Computed values

r2SCAN meta-GGA predicts that an O atom (bonded to 1 In and 2 Ga; 2.74 Å from the defect) at interstitial H (charge +1; as a hydroxyl; nearest metals Ga at 2.4 Å, In at 2.6 Å, Ga at 2.7 Å, Ga at 2.9 Å and Ga at 3.0 Å) in amorphous indium-gallium oxide (1:5 In:Ga) (remark: such values missed their lab check; a learned potential made the glass) has a C_Q (e²qQ/h) of ¹⁷O of 5.19 MHz and an asymmetry parameter η of the electric field gradient tensor of 0.34.
PBEsol on r2SCAN+rVV10 geometries predicts that a free-standing (111) film of 5 cation layers cut from cubic (Fm-3m) ZrO2 (with 1 HF taken up on each face per 45 Å² cell) (remark: not checked against measurements) has a ΔE_bulk of the parent phase relative to the m-phase (P21/c) of 143.3 meV per cation.